Computed values

Calculations on C16H16N2O10Zn (P1) with r²SCAN+SOC yield a r2SCAN band gap with spin-orbit coupling of 2.90 eV.
With DFT (r2SCAN), we obtain for tremolite (Ca2Mg5Si8O22(OH)2) an electron occupation of the 1s subshell per hydrogen atom of 0.3, a barycentre of the filled part of the H 1s band referenced to the valence band edge Ev of -5.30 eV, an electron occupation of the 3p subshell per silicon atom of 0.9, a barycentre of the filled part of the Si 3p band referenced to the valence band edge Ev of -4.53 eV, an electron occupation of the 2p subshell per oxygen atom of 5.3 and a barycentre of the filled part of the O 2p band referenced to the valence band edge Ev of -2.60 eV.
With DFT (r2SCAN), we obtain for Y3Rh2Pt (P4/mmm) a width of the hyperbolic region of 0.00 eV and an interband ε2 averaged over 800–2500 nm of 33.
With DFT (r2SCAN), we obtain for Pr3WO6(BO3) (P63) an electron effective mass of 3.40 m₀.
Calculations on C17H12N2O4 (P-1) with r²SCAN+rVV10 yield a convex hull distance ΔE_hull of 322 meV per atom, an E_coh per atom of 5.26 eV atom⁻¹ and a ρ_calc of 1.49 g/cm3.
Calculations on CaSc4Pd5 (P4/mmm) with DFT (r2SCAN) yield a bulk elastic modulus of 100 GPa.
Calculations on C10H12Br2O4 (P21/c) with hybrid DFT (HSE06) yield a calculated band gap Eg of 3.5 eV.
With hybrid DFT (HSE06), we obtain for CuMgPtO4 (Imma) a maximum absolute site-projected moment within Cu spheres of 0.73 μ_B.